formula & space group & functional & result \\
\hline
Ca4Zn2N2BiSb & P4/mmm & PBEsol & calculated band-gap energy 0.00 eV \\
Mn2W7 & P-3m1 & SCAN & mean density of states in a window of roughly ±0.2 eV centred on EF 0.774 states/eV per atom; DOS spin polarization near EF 48.65 %; maximum local spin moment 2.909 Bohr magnetons \\